Simulation summary

1. CuAu-ordered GaAlAs2 [P-4m2], C in an interstitial position, ordered alloy: HSE06 nearest-neighbor C-As distance (charge state +1) 1.79 Å, nearest-neighbor C-As distance (charge state 0) 1.85 Å, nearest-neighbor C-As distance (charge state -1) 1.95 Å, nearest-neighbor C-Ga distance (charge state -2) 1.95 Å